DFT results

amorphous indium gallium zinc oxide with an atomic ratio of In:Ga:Zn = 1:1:2, Zn atom (bonded to 3 O at 1.92 to 2.08 Å), defect-free, melt-quenched sample 2
functional: r2SCAN with semicore states
remark: such values missed their lab check; a learned potential made the glass
C_Q(⁶⁷Zn): 33.3 MHz

amorphous Al2O3 with 7.2 OH per nm², reaction BuNH2* → BuNH2 at a full inhibitor layer of butylamine (bound by BuNH2 + OH* → C4H10N* + H2O; 3.6 per nm²), 1.11 nm² cell
functional: rev-vdW-DF2//r2SCAN+rVV10
remark: r2SCAN+rVV10 missed its lab check on layers' densities and losses; one patch of a glass that a learned potential made; the gaseous product is hardly bound there; the slab has a lower form
ΔE<sub>rxn</sub> to the adsorbed products: 0.83 eV

clean InP(001) with the (2×4) mixed-dimer reconstruction, neutral Mg atom on In's site, 2.77 nm² surface cell
functional: RPBE//r2SCAN+rVV10
remark: r2SCAN+rVV10 missed its lab check
ΔE<sub>seg</sub>(L6→L1, the top layer), negative for favourable segregation: 0.29 eV
segregation energy from the sixth atomic layer to the second atomic layer (a fourfold site next to one cation) (negative if favourable): -0.06 eV
segregation energy from the sixth atomic layer to the second atomic layer (a fourfold site next to two cations) (negative if favourable): 0.13 eV
segregation energy from the sixth atomic layer to the second atomic layer (a threefold site next to one cation) (negative if favourable): -0.06 eV
segregation energy from the sixth to the fourth atomic layer, negative if favourable: -0.18 eV

amorphous indium gallium zinc oxide with an atomic ratio of In:Ga:Zn = 2:1:1, Ga atom (bonded to 5 O; 2.43 Å from the defect) at an O vacancy holding one H (charge +1; as H on metal; the missing O was bonded to 2 Ga and 1 Zn; nearest metals Ga at 1.9 Å, Zn at 1.9 Å, Ga at 2.4 Å, Ga at 2.4 Å and Ga at 3.4 Å)
functional: HSE06 on r2SCAN geometries
remark: such values missed their lab check; a learned potential made the glass; the sign means little, as η is near 1
⁷¹Ga quadrupolar coupling constant C_Q: -10.2 MHz

Ta<sub>4</sub>N<sub>3</sub> [I4/mmm, #139], vacancy-mediated aluminum diffusion, ordered compound, not a random alloy, X_Ta–V_Ta pair (X = migrating atom)
functional: RPBE on r2SCAN geometries
remark: not checked against measurements; activation energies built on it missed their lab check
activation energy for migration within the (001) plane: 3.74 eV
upper bound on the 3D migration barrier: 4.47 eV
highest transition-state energy among the impurity hops, referenced to the ground-state impurity–vacancy complex: 1.56 eV

tantalum carbide (TaC) [Fm-3m, #225], boron trapped by the tantalum vacancy
functional: r2SCAN+rVV10 on rescaled r2SCAN geometries
remark: not checked against measurements
base-10 logarithm of the number of vacancies per host atom needed to bind half of the boron atoms at 100 °C: -45.0
base-10 logarithm of the number of vacancies per host atom needed to bind half of the boron atoms at 400 °C: -25.2
base-10 logarithm of the number of vacancies per host atom needed to bind half of the boron atoms at 800 °C: -16.0

amorphous In-Ga-Zn oxide (In:Ga:Zn = 1:1:4), Ga atom (neighbours O at 1.88, 1.91, 1.92 and 2.04 Å; H at 1.74 Å; nearest metal Zn at 2.90 Å; 1.74 Å from the defect) at an O vacancy holding one H (charge +1; as H on metal; the missing O was bonded to 1 In, 1 Ga and 2 Zn; nearest metals Ga at 1.9 Å, Zn at 2.0 Å, In at 2.5 Å, Zn at 2.6 Å and Zn at 3.3 Å)
functional: r2SCAN ΔSCF
remark: not checked against measurements; a learned potential made the glass; without the cell's charged background, about 0.2 eV higher per unit of positive charge
Ga 2p core-level binding energy shift relative to the Ga average in the defect-free film: 0.31 eV

oxygen interstitial (O_i) in amorphous In-Zn oxide with In:Zn = 1:5, at a site where it rests at charge 0 as a peroxide ion, with O bonded to Zn at 1.99 Å, In at 2.21 Å, and O bonded to Zn at 2.03 Å, In at 2.20 Å, In at 2.47 Å, Fermi level at the conduction band minimum, against ½O2
functional: HSE06
remark: a learned potential made the glass; not checked against measurements, and a related check on crystals missed; one site in one model
charged-state formation energy (q = 0): 0.70 eV
charged-state formation energy (q = -2): -0.74 eV

silicon-doped tetragonal-phase HfO<sub>2</sub> (P42/nmc), doping level 6.25% of cation sites, epitaxially strained to the (001) plane of the polar phase at +1% biaxial strain, in its own lowest-energy orientation, single Hf<sub>30</sub>Si<sub>2</sub>O<sub>64</sub> SQS
functional: r2SCAN+rVV10
remark: the tetragonal cell is distorted, and is tetragonal only on average
mean Z* of Si: 3.91 e
mean Z* of Hf: 5.14 e
mean Z* of O: -2.53 e

imidazole adsorbed on TiN(111), with a full layer of O in the places of the next N, non-dissociative adsorption, θ = 1.08 nm⁻²
functional: r2SCAN+rVV10
remark: an idealized termination; a bond of the surface opens
energy cost of deforming the surface to its adsorbed geometry: 1.38 eV
deformation energy of the adsorbate: 0.06 eV
E<sub>int</sub> between the deformed adsorbate and surface: -2.38 eV
non-local dispersion part of the adsorption energy: -0.16 eV

(10-10) face of AlN whose topmost Al atoms each carry one NH<sub>2</sub> and whose topmost N atoms each carry one H, band of the symmetric C-H stretch of CH3 bonded to N (one mode per cell) at the reacting site after the step N-H* + Hf(NEtMe)4 → N-Hf(NEtMe)3* + HNEtMe, cell area 0.9 nm²
functional: rev-vdW-DF2
remark: not checked against measurements; the product may have lower forms
surface-normal component of the infrared intensity per cell: 0.7 km/mol

rutile cell of 8 TiO<sub>2</sub> formula units in which 1 Y and 1 P occupy Ti sites, most stable of the configurations tested, unstressed P1 structure, axes as in ideal rutile with a ≤ b
functional: r2SCAN+rVV10
remark: this method missed its lab check; the cell is polar, so this may be a frozen ferroelectric's response; undoped rutile TiO2 comes out much too soft
soft TO mode frequency for E ∥ a: 101 1/cm
ω<sub>soft</sub> (E ∥ b): 91 1/cm
soft TO mode frequency for E ∥ c: 193 1/cm
soft-mode fraction of the ionic dielectric tensor component ε<sub>ion</sub>,aa: 0.17
soft-mode fraction of the ionic dielectric constant along b: 0.14
fraction of the c-axis ionic permittivity due to the soft mode: 0.18

amorphous indium gallium zinc oxide with an atomic ratio of In:Ga:Zn = 5:1:6, Ga atom (bonded to 4 O; 3.32 Å from the defect) at interstitial H (charge +1; as a hydroxyl; nearest metals Zn at 2.6 Å, Zn at 2.6 Å, In at 2.6 Å, Zn at 2.8 Å and Zn at 2.8 Å)
functional: HSE06 on r2SCAN geometries
remark: such values missed their lab check; a learned potential made the glass; includes a lasting rearrangement of the glass
⁷¹Ga quadrupolar coupling constant C_Q: 18.6 MHz

a shorted capacitor of wurtzite AlN (0001) between W(111) electrodes, 8 cation planes thick, bcc W strained to fit the film, abrupt single-domain model, at the interface that the polarization points toward
functional: r2SCAN+rVV10
remark: not checked against measurements
areal density of contacts between nitrogen in the film and tungsten in the electrode: 2.7 per nm²
shortest contact distance between film N and electrode W atoms: 2.56 angstrom
average N(film)–W(electrode) contact distance: 2.66 angstrom
areal density of contacts between aluminum in the film and tungsten in the electrode: 26.7 per nm²
shortest contact distance between film Al and electrode W atoms: 2.61 angstrom
average Al(film)–W(electrode) contact distance: 2.97 angstrom

low-cristobalite SiO<sub>2</sub> (101) facet carrying trimethylsilyloxy groups at 2.4/nm² and OH at 2.4/nm², Cl atom (bonded to C of the surface; accepting an H bond from O) of reacted ClF3 (split into CH3Cl (with CH3 from the slab, with no bond to the surface), CH3F (with CH3 from the slab, with no bond to the surface) and 2 × F (on Si)), adsorbed at an areal density of 0.61/nm²
functional: r2SCAN+rVV10
remark: one of several forms of this termination; other products may be lower
adsorbate–surface Cl–C bond length: 1.79 angstrom
d(H···A) of the H-bond accepted from O: 2.46 angstrom
height h above the top non-H atom of the adsorbate-free slab: -1.2 angstrom

a 3-atom Ru cluster on monolayer 1T-HfS2, lowest flat-lying form
functional: r2SCAN+rVV10
shortest Ru-Ru distance in the cluster: 3.09 angstrom
min. distance to a surface sulfur atom: 2.23 angstrom
Q<sub>Bader</sub> of the cluster: 0.04 e
m<sub>s</sub> of the cluster (Hirshfeld, net): 1.5 Bohr magnetons
E<sub>adh</sub> (vs. isolated cluster at its as-adsorbed geometry, positive if bound): 11.33 eV

otherwise H-covered Si(110), reaction SiHCl3(g) → SiHCl2* + Cl* (dissociative adsorption) at two top atoms that surface each other across a trough (bare Si and bare Si), 1.25 nm² cell
functional: HSE06-D3(BJ)//r2SCAN+rVV10
remark: r2SCAN+rVV10 missed its lab check on barriers
energy barrier measured from the adsorbed state: 0.28 eV
apparent activation energy (TS relative to the separated reactants): -0.17 eV
ΔE‡_rev: 2.26 eV
overall reaction barrier, maximum energy rise from any state to a subsequent state: 0.28 eV

amorphous form of InGaZnO<sub>4</sub>, Ga atom (bonded to 5 O; to 4 O without the defect; 3.04 Å from the defect) at interstitial H (charge -1; as H on metal; nearest metals Ga at 1.7 Å, Zn at 1.7 Å, Ga at 3.0 Å, In at 3.3 Å and Ga at 3.4 Å)
functional: LAK on r2SCAN geometries
remark: such values missed their lab check; a learned potential made the glass; the structure isn't a minimum in HSE06; usually not the lowest form at this charge
⁷¹Ga quadrupolar coupling constant C_Q: 19.7 MHz

SiGe (F-43m) with Ga on 3.12% of the Si sites (7.3×10²⁰ cm⁻³), ordered alloy, periodic array of neutral dopants, at the undoped r2SCAN lattice, no spin-orbit coupling
functional: LAK on r2SCAN geometries
remark: the same calculation in HSE06 missed its lab check
calculated change in E<sub>g</sub> with doping (host-like valence edge to host-like conduction edge): -0.066 eV

beta-silicon nitride, gold-for-silicon substitution (Au<sub>Si</sub>), spin state with total moment 0 μB for defect charge -1 and 1 μB for defect charge -2, metastable form of the defect at charge -1
functional: r²SCAN
remark: a lower electronic state was found; such values missed their lab check
emission FWHM at 0 K for electron capture in charge state -1: 0.46 eV
FWHM at 0 K of the luminescence from hole capture by a centre of charge -2: 0.45 eV

reaction CH2NH2* → CH2* + NH2* on Si/Ti-terminated C54-TiSi2(131) (axes a < b < c)
functional: optB88-vdW//rev-vdW-DF2
remark: not checked against measurements
reaction energy at infinite separation of the adsorbed species: -0.75 eV

copper (Cu) [Fm-3m, #225], interstitial H paired with Mg substituting for Cu, 108-site supercell, pair separation 3.09 Å, 3 common host neighbors, H coordinated by 6 Cu
functional: RPBE on rescaled r2SCAN geometries
remark: not checked against measurements
binding energy E<sub>b</sub> (positive values indicate an attractive interaction): 0.006 eV

bare Ru(0001), reaction Ru(tmm)(CO)3 → Ru(tmm)(CO)2* + CO* (Ru(tmm)(CO)3 = tricarbonyl(trimethylenemethane)ruthenium) at a full inhibitor layer of ethanethiol (bound by EtSH → C2H5S* + ½ H2; 6.3 per nm²), less one molecule per cell,, 1.57 nm² cell, gas at 10 Pa
functional: transition-state theory on optB88-vdW//r2SCAN+rVV10
remark: not checked against measurements; from a constrained structure, not a true saddle; the inhibitors move aside, over an unknown barrier; the top may be a constrained point on the way into the layer; with estimated vibrations
activation energy of the reaction from the adsorbed state, from the local Arrhenius slope at 250 °C: 2.02 eV
log10 of the rate constant from the adsorbed state in s⁻¹ at 250 °C: -6.6
log10 of the forward rate per site in s⁻¹ at 250 °C, ignoring the reverse reaction: -15.9

formation of the GeOCl⁺/Cl⁻ ion pair in electron collisions with free GeOCl<sub>2</sub> molecules
functional: CCSD(T)//ωB97X-D3(BJ)
remark: not checked against measurements
reaction threshold energy from thermochemistry at 0 K: 9.21 eV